| compound | space group | system | functional | remark | result |
|---|---|---|---|---|---|
| AgAt₄In | No. 82 | -1.6% biaxial strain in the (001) plane | r²SCAN+D4 | - | average ε∞ 5.075; polarization-averaged long-wavelength refractive index 2.253 |
| AgAlSeTe | No. 9 | - | PBEsol | doubtful | average ε∞ 8.360; polarization-averaged long-wavelength refractive index 2.891 |
| Br₆NaRbTe | No. 149 | - | r²SCAN | - | average ε∞ 3.187; polarization-averaged long-wavelength refractive index 1.785; refractive index difference ne − no -0.087 |
| CsRbSe2 | Pmc21 | on the lattice of CsRbTe2 | r²SCAN | - | average ε∞ 3.464; polarization-averaged long-wavelength refractive index 1.861 |
| Mg₂OSe₃ | No. 4 | on the lattice of Mg2S3O | PBEsol | doubtful | average ε∞ 10.07; polarization-averaged long-wavelength refractive index 3.174 |
| InGaS2Te | Cc | - | PBEsol | - | average ε∞ 7.306; polarization-averaged long-wavelength refractive index 2.703 |
| Al₂Cu₂S₂SeTe | No. 1 | - | PBEsol | doubtful | average ε∞ 8.253; polarization-averaged long-wavelength refractive index 2.873 |
| RbLiCdS₂ (rubidium lithium cadmium sulfide) | No. 119 | - | PBEsol | - | average ε∞ 4.619; polarization-averaged long-wavelength refractive index 2.149; refractive index difference ne − no -0.158 |
| Ba₃O₅Si | No. 140 | - | r²SCAN+D3(BJ) | - | average ε∞ 3.570; polarization-averaged long-wavelength refractive index 1.889; refractive index difference ne − no -0.013 |
| AgBC₄N₄ | No. 215 | -3% uniaxial strain along [001] | LDA | - | average ε∞ 2.534; polarization-averaged long-wavelength refractive index 1.592; refractive index difference ne − no -0.020 |
| Al4S2Te3Se | P1 | - | PBEsol | - | average ε∞ 6.733; polarization-averaged long-wavelength refractive index 2.595 |
| Li2BaSnO4 | I-42m | - | PBEsol | - | average ε∞ 3.805; polarization-averaged long-wavelength refractive index 1.951; refractive index difference ne − no 0.043 |
| CaBiO₃ (calcium bismuth oxide) | No. 146 | - | r²SCAN+D3(BJ)-ATM | - | average ε∞ 4.716; polarization-averaged long-wavelength refractive index 2.172; refractive index difference ne − no 0.009 |
| Li₂Ta₃Nb₃O₁₆ (lithium tantalum niobium oxide) | No. 5 | - | r²SCAN+D3(BJ) | - | average ε∞ 4.978; polarization-averaged long-wavelength refractive index 2.231 |
| Y2Si2CN6 | Immm | - | r²SCAN | - | average ε∞ 4.946; polarization-averaged long-wavelength refractive index 2.224 |
| Al₂Au₂Se₃Te | No. 5 | at 4 GPa | PBEsol | doubtful | average ε∞ 11.94; polarization-averaged long-wavelength refractive index 3.456 |
| K2LiAlH6 | Fm-3m | - | r²SCAN | - | average ε∞ 3.263; polarization-averaged long-wavelength refractive index 1.806; refractive index difference ne − no 0.000 |
| GaAlP₂ (gallium aluminum phosphide) | No. 12 | - | r²SCAN | doubtful | average ε∞ 10.30; polarization-averaged long-wavelength refractive index 3.209 |
| Cd₃MgS₃Se | No. 160 | - | PBEsol | - | average ε∞ 5.903; polarization-averaged long-wavelength refractive index 2.430 |
| Cs₄GeS₆Si | No. 8 | - | r²SCAN+D3(BJ)-ATM | - | average ε∞ 3.338; polarization-averaged long-wavelength refractive index 1.827 |
| B₂O₆PbSi | No. 148 | on the lattice of PbB2GeO6 | AK13 | - | average ε∞ 3.387; polarization-averaged long-wavelength refractive index 1.840; refractive index difference ne − no -0.063 |
| Zn₂SnSe₄ (zinc tin selenide) | No. 82 | - | r²SCAN+D3(BJ)-ATM | doubtful | average ε∞ 7.131; polarization-averaged long-wavelength refractive index 2.670 |
| Pt₄S₄Si₃Sn | No. 1 | - | PBEsol | - | average ε∞ 16.20; polarization-averaged long-wavelength refractive index 4.024 |
| Al₂Be₂NP₅Si₂ | No. 1 | - | r²SCAN+D3(BJ) | doubtful: differences from other cells or methods may come from unequal k-meshes, smearings or other settings | average ε∞ 8.540 |